Within DD-PBE0 on HSE06 geometries, the vacancy–Zn complex (VAl–ZnAl) in alpha-Al2O3 (R-3c) (charge -1, spin 3/2, about C1 symmetry, nucleus: O with 3 Al at 1.87 to 1.93 Å, 3.26 Å from the atom with the most spin) (remark: the ground state is unsure) is found to have an isotropic ¹⁷O HFCC of -18.4 MHz, a ¹⁷O anisotropic hfi parameter (A∥ − a)/2 of -42.3 MHz, a ¹⁷O C_Q of -13.8 MHz and a Voronoi spin population of the atom of 0.818 electrons.
Sr on the Hf site (SrHf) in ordered Hf0.5Zr0.5O2 (Pc) (polar orthorhombic phase, Hf and Zr in alternate (001) planes, charge -1, spin 1/2, about C1 symmetry, nucleus: O with 2 Hf at 2.04 to 2.14 Å and 1 Zr at 2.16 Å, 4.56 Å from the atom with the most spin) was studied in PBEsol on HSE06 geometries (remark: this charge is never the stable one), where its isotropic ¹⁷O HFCC equals -2.13 MHz, its ¹⁷O anisotropic hfi parameter (A∥ − a)/2 equals -5.29 MHz, its ¹⁷O C_Q equals 1.11 MHz and its Voronoi spin population of the atom equals 0.033 electrons.
Within r2SCAN on HSE06 geometries, the vacancy–Nb complex (VO–NbZr) in monoclinic ZrO2 (charge -2, spin 1/2, on the O site with 4 Zr at a mean 2.21 Å, about C1 symmetry, nucleus: O with 2 Zr at 1.99 to 2.08 Å and 1 Nb at 2.32 Å, 2.32 Å from the atom with the most spin) (remark: in a test radical the isotropic part was over 25% off the all-electron value) is found to have an isotropic ¹⁷O HFCC of -11.7 MHz and a ¹⁷O anisotropic hfi parameter (A∥ − a)/2 of -1.26 MHz.
Within r2SCAN on HSE06 geometries, the Mg–Ge complex (MgGa–GeGa) in β-Ga2O3 (C2/m) (charge +1, spin 1/2, on the Ga site with 4 O at a mean 1.84 Å and the Ga site with 6 O at a mean 2.00 Å, about C1 symmetry, nucleus: O with 2 Ga at 1.90 Å and 1 Mg at 2.10 Å, with the most spin) (remark: in a test radical the isotropic part was over 25% off the all-electron value) is found to have an isotropic ¹⁷O HFCC of -91.1 MHz and a ¹⁷O anisotropic hfi parameter (A∥ − a)/2 of -81.5 MHz.
Within DD-PBE0 on HSE06 geometries, In on Hf's site next to Zr on Hf's site in monoclinic HfO2 (P21/c) (charge 0, spin 1/2, about C1 symmetry, nucleus: O with 3 Hf at 2.09 to 2.15 Å and 1 O at 2.33 Å, 2.33 Å from the atom with the most spin) is found to have an isotropic ¹⁷O HFCC of -44.0 MHz, a ¹⁷O anisotropic hfi parameter (A∥ − a)/2 of -49.3 MHz, a ¹⁷O C_Q of -4.63 MHz and a Voronoi spin population of the atom of 0.301 electrons.
Li on Ga's site next to O on N's site in wurtzite GaN (P63mc) (charge +1, spin 1, about C1 symmetry, nucleus: O with 1 Li at 1.91 Å and 3 Ga at 1.95 to 1.98 Å, part of the defect, 3.45 Å from the atom with the most spin) was studied in r2SCAN on HSE06 geometries (remark: in a test radical the isotropic part was over 25% off the all-electron value), where its isotropic ¹⁷O HFCC equals -0.21 MHz and its ¹⁷O anisotropic hfi parameter (A∥ − a)/2 equals -0.45 MHz.
Mn on the Ge site (MnGe) in tetragonal GeO2 (charge -1, spin 2, about D2h symmetry, nucleus: O with 2 Ge at 1.81 Å and 1 Mn at 2.04 Å, 2.04 Å from the atom with the most spin, mean of 2 alike) was studied in r2SCAN on HSE06 geometries (remark: in a test radical the isotropic part was over 25% off the all-electron value), where its isotropic ¹⁷O HFCC equals -26.4 MHz and its ¹⁷O anisotropic hfi parameter (A∥ − a)/2 equals -1.82 MHz.
Within PBEsol on HSE06 geometries, the S–Mg complex (SO–MgSi) in quartz (SiO2) (P3_221) (charge -1, spin 1/2, about C1 symmetry, nucleus: O with 2 Si at 1.61 to 1.62 Å, 3.17 Å from the atom with the most spin) is found to have an isotropic ¹⁷O HFCC of -10.9 MHz, a ¹⁷O anisotropic hfi parameter (A∥ − a)/2 of -2.96 MHz, a ¹⁷O C_Q of -5.22 MHz and a Voronoi spin population of the atom of 0.026 electrons.
Within HSE, the Ge–Ge complex (GeY–GeY) in cubic Y2O3 (charge -1, spin 1/2, on the Y site with 6 O at a mean 2.28 Å and the Y site with 6 O at a mean 2.28 Å, about C1 symmetry, nucleus: O with 1 Ge at 1.84 Å and 3 Y at 2.35 to 2.44 Å, 1.84 Å from the atom with the most spin) (remark: this charge is never the stable one) is found to have an isotropic ¹⁷O HFCC of -56.3 MHz, a ¹⁷O anisotropic hfi parameter (A∥ − a)/2 of -13.8 MHz, a ¹⁷O C_Q of -4.45 MHz, an electric field gradient asymmetry parameter of 0.18, a Voronoi spin population of the atom of 0.084 electrons and a s-orbital spin population in the atom's PAW sphere of 0.007 electrons.
Al on Si's site next to N on O's site in ZrSiO4 (I41/amd) (charge +3, spin 1/2, about C1 symmetry, nucleus: O with 1 Si at 1.63 Å and 2 Zr at 2.16 to 2.23 Å, 3.17 Å from the atom with the most spin) was studied in PBEsol on HSE06 geometries, where its isotropic ¹⁷O HFCC equals -1.40 MHz, its ¹⁷O anisotropic hfi parameter (A∥ − a)/2 equals -1.15 MHz, its ¹⁷O C_Q equals -2.16 MHz and its Voronoi spin population of the atom equals 0.007 electrons.